Calculated properties

CrB-type YSi [Cmcm], Sn substituting for Si, 1 in 16
functional: HSE06
remark: doubtful: it includes the strain energy of another functional's geometry
energy of substitution: 0.53 eV

CaZrTeO6 [P312], S substituting for O, 1 in 18
functional: r²SCAN+D3(BJ)-ATM
energy of substitution: 2.92 eV

RuPt12Pd3 [No. 123], Co substitutional on Pt (site 3 of 5), 1 in 24
functional: AM05
remark: doubtful: it includes the strain energy of another functional's geometry
energy of substitution: 0.09 eV

BaMgAu2Ga [No. 119], Ag substitutional on Au, 1 in 10
functional: AM05
remark: doubtful: it includes the strain energy of another functional's geometry
energy of substitution: 0.80 eV

Ta2W2Mo [No. 166], Hf substitutional on W, 1 in 14
functional: HSE06
energy of substitution: 0.86 eV

3R-NbSe2, S substitutional on Se (site 1 of 2), 1 in 32
functional: HSE06+D3(BJ)
remark: doubtful: the cells may differ in a second way, such as a distortion that only some of them made, so their differences needn't come from the stated change
energy of substitution: -0.85 eV

In3AlAsSb3 [No. 25], Ge substitutional on Al, 1 in 4
functional: PBEsol
remark: doubtful
energy of substitution: 0.89 eV

ZrAu [P4/nmm], Ag substituting for Au, 1 in 16
functional: MACE-MPA-0 (machine-learned potential)
energy of substitution: 0.74 eV